Calculated properties

Q: What does r2SCAN give for Cu3 Mn2 Sb4 (No. 194)?
A: The electrons per atom (filled shells, Mn 3d) is 5.8, the band centre from the Fermi level (filled shells, Mn 3d) is -2.76 eV, the electrons per atom (filled shells, Cu 3d) is 9.8, the band centre from the Fermi level (filled shells, Cu 3d) is -3.20 eV, the electrons per atom (filled shells, Sb 5s) is 1.7 and the band centre from the Fermi level (filled shells, Sb 5s) is -9.79 eV.

Task: estimate the r2SCAN result for La2Ni4InSn3 (P-4m2).
Answer: electrons per atom (filled shells, In 5s) 1.2, band centre from the Fermi level (filled shells, In 5s) -5.77 eV, electrons per atom (filled shells, In 5p) 2.2, band centre from the Fermi level (filled shells, In 5p) -2.90 eV, electrons per atom (filled shells, Sn 5s) 1.4 and band centre from the Fermi level (filled shells, Sn 5s) -7.71 eV

Q: What does r2SCAN+rVV10 give for Ag1 La1 Po1 S1 (No. 166)?
A: The electrons per atom (filled shells, La 5d) is 1.8, the electrons per atom (filled shells, La 4f) is 0.2, the band centre from the valence band top (filled shells, La 4f) is -1.85 eV, the electrons per atom (filled shells, Ag 4d) is 9.9, the band centre from the valence band top (filled shells, Ag 4d) is -3.86 eV and the electrons per atom (filled shells, Po 6p) is 4.7.

Task: estimate the r2SCAN result for Fe2 Nb1 Sb2 V1 (No. 6).
Answer: electrons per atom (filled shells, Nb 4d) 4.3, band centre from the Fermi level (filled shells, Nb 4d) -2.58 eV, electrons per atom (filled shells, V 3d) 3.9, band centre from the Fermi level (filled shells, V 3d) -1.96 eV, electrons per atom (filled shells, Fe 3d) 7.1 and band centre from the Fermi level (filled shells, Fe 3d) -1.82 eV

Task: estimate the r2SCAN+U result for Ag1 Cu1 O2 (No. 10).
Answer: electrons per atom (filled shells, Ag 4d) 9.5, band centre from the Fermi level (filled shells, Ag 4d) -3.97 eV, electrons per atom (filled shells, Cu 3d) 9.2, band centre from the Fermi level (filled shells, Cu 3d) -4.32 eV, electrons per atom (filled shells, O 2p) 5.0 and band centre from the Fermi level (filled shells, O 2p) -4.16 eV

Q: What does r2SCAN give for MnNi7Bi2As2 (I4/mmm)?
A: The electrons per atom (filled shells, Bi 6p) is 3.2, the band centre from the Fermi level (filled shells, Bi 6p) is -3.51 eV, the electrons per atom (filled shells, As 4s) is 1.7, the band centre from the Fermi level (filled shells, As 4s) is -11.50 eV, the electrons per atom (filled shells, As 4p) is 3.7 and the band centre from the Fermi level (filled shells, As 4p) is -3.86 eV.

Q: What does r2SCAN+rVV10 give for C13H19NO2 (Cc)?
A: The electrons per atom (filled shells, N 2p) is 3.5 and the band centre from the valence band top (filled shells, N 2p) is -4.10 eV.

Q: What does r2SCAN give for Ge1 In1 Pt1 (No. 166)?
A: The electrons per atom (filled shells, Pt 5d) is 9.0, the band centre from the Fermi level (filled shells, Pt 5d) is -3.94 eV, the electrons per atom (filled shells, In 5s) is 1.1, the band centre from the Fermi level (filled shells, In 5s) is -6.01 eV, the electrons per atom (filled shells, In 5p) is 1.9 and the band centre from the Fermi level (filled shells, In 5p) is -4.04 eV.

Q: What does r2SCAN give for Cu1 Fe2 Ni8 (No. 12)?
A: The electrons per atom (filled shells, Fe 3d) is 6.6, the band centre from the Fermi level (filled shells, Fe 3d) is -3.50 eV, the electrons per atom (filled shells, Ni 3d) is 8.8, the band centre from the Fermi level (filled shells, Ni 3d) is -2.24 eV, the electrons per atom (filled shells, Cu 3d) is 9.7 and the band centre from the Fermi level (filled shells, Cu 3d) is -3.35 eV.

Q: What does r2SCAN+rVV10 give for C5H9Cl2N3 (No. 14)?
A: The electrons per atom (filled shells, Cl 3p) is 5.7 and the band centre from the valence band top (filled shells, Cl 3p) is -0.99 eV.

Q: What does r2SCAN give for Cu2SiSeS2 (Imm2)?
A: The electrons per atom (filled shells, Cu 3d) is 9.8, the band centre from the valence band top (filled shells, Cu 3d) is -2.20 eV, the electrons per atom (filled shells, Si 3p) is 2.2, the electrons per atom (filled shells, Se 4p) is 4.5, the band centre from the valence band top (filled shells, Se 4p) is -4.68 eV and the electrons per atom (filled shells, S 3p) is 4.8.

Task: estimate the r2SCAN result for Cu2 Ga1 La2 (No. 65).
Answer: electrons per atom (filled shells, La 5d) 2.3, band centre from the Fermi level (filled shells, La 5d) -2.10 eV, electrons per atom (filled shells, La 4f) 0.2, band centre from the Fermi level (filled shells, La 4f) -1.37 eV, electrons per atom (filled shells, Cu 3d) 9.7 and band centre from the Fermi level (filled shells, Cu 3d) -3.23 eV